Q: What does r2SCAN give for Na2SrP4O12 [P4/nbm]?
A: The rms vibrational amplitude of sodium in the c direction at 298 K is 0.144 Å, the rms displacement of Na perpendicular to c at 298 K is 0.152 Å, the rms vibrational amplitude of strontium in the c direction at 298 K is 0.090 Å, the rms displacement of Sr perpendicular to c at 298 K is 0.078 Å, the rms vibrational amplitude of phosphorus in the c direction at 298 K is 0.081 Å and the rms displacement of P perpendicular to c at 298 K is 0.075 Å.